First-principles data

Formula & Space group & Case & Functional & Remark & Result \\
\hline
Al3 As1 P2 & I$\bar{4}$m2 & - & LDA & - & formation energy -0.56 eV/atom \\
As1 Ga1 Ta1 & P4/nmm & - & PBEsol & - & volume 16.6 Å³/atom \\
O7 Sc2 Si1 Sn1 & Cm & - & MACE-MPA-0 (machine-learned potential) & - & volume 13.3 Å³/atom \\
In1 Li1 Se1 Sn1 Te3 & P1 & - & r2SCAN & - & formation energy -0.57 eV/atom \\
Ni2 Pd1 S4 & Cmmm & - & PBEsol & - & volume 15.0 Å³/atom \\
Li1 Pb1 Ru1 Ta1 & F$\bar{4}$3m & - & HLE17 & - & electron effective mass 0.40 m_e \\
Sr4Bi2O & I4mm & - & r2SCAN & - & volume 31.8 Å³/atom \\
AlBN2 & Pm & -1% uniaxial strain along [100] & LDA & doubtful: it relaxed to a cell whose proportions differ from the given one's by over 8%; without LO-TO splitting & highest zone-center phonon 1161 cm-1 \\